Calculated properties

Formula, Space group, Method, Result
rhombohedral Ni₃NaGeS₂, R-3m, r2SCAN+rVV10, heat of formation -0.49 eV/atom
tetragonal TlFr₄IBr₄, P4mm, r2SCAN+rVV10, heat of formation -1.72 eV/atom
monoclinic YCs₃F₆, P2₁/c, DFT-r2SCAN, mass per unit volume 4.19 g/cm^3; cohesive energy (E_coh) 4.71 eV/atom
monoclinic TaTiO₄, P2/c, DFT-r2SCAN, heat of formation -3.14 eV/atom
Ni2AlSi, P4/mmm, DFT-r2SCAN, heat of formation -0.54 eV/atom
tetragonal Rh₂KSb₂, I4/mmm, r2SCAN+rVV10, total magnetic moment per atom 0.00 μ_B/atom
trigonal Ta₂NiSr₃O₉, P-3m1, r2SCAN+U, heat of formation -3.14 eV/atom
orthorhombic SnPdNiLu₆, Immm, DFT-r2SCAN, V/N 24.0 A^3/atom